Simulation summary

We ran GGA-PBEsol on YSc2InN4 in Pmm2 and found that its me* is 0.26 m_e. We ran optB88-vdW on CrZrNbN3 in #107 and found that its magnetic moment is 0.00 Bohr magnetons per atom.